Calculated properties

| Formula | Symmetry | Functional | Result | measured |
|---|---|---|---|---|
| hexagonal BiPbNaCl6 | P-6, no. 174 | r²SCAN+rVV10 | ρ 5.19 g/cm^3; atomisation energy per atom 3.06 eV/atom | - |
| Sr4Cu2Fe2O9 | C2/m | r²SCAN+rVV10 | maximum magnetic moment on an individual atom 3.38 μ_B; net magnetization 0.00 T; energy of the lowest non-ferromagnetic order relative to the ferromagnetic state -320 meV per magnetic atom | - |
| TlBa2SbO6 | I4/m | r²SCAN | formation energy -2.11 eV/atom | - |
| orthorhombic AlMnAu2 | Pmma, no. 51 | r²SCAN | formation energy -0.33 eV/atom | - |
| Rh2NiSn | Fm-3m | GGA-PBE | maximum magnetic moment on an individual atom 0.67 μ_B; net magnetization 0.21 T; magnitude of the spin polarization at the Fermi level 83 %; energy of the lowest non-ferromagnetic order relative to the ferromagnetic state 20 meV per magnetic atom | saturation moment per atom 0.15 μB (L2_1 Heusler, 4.2 K, in 66 kOe field) |
| CrReO4 | C2/m | r²SCAN+U | magnetic moment 0.00 μB per atom | - |
| PuCm2O5 | R-3m | r²SCAN | V/N 14.3 A^3/atom | - |
| rhombohedral GaRh4Co2Ge | R-3m, no. 166 | GGA-PBE | magnetic moment 0.68 μB per atom | - |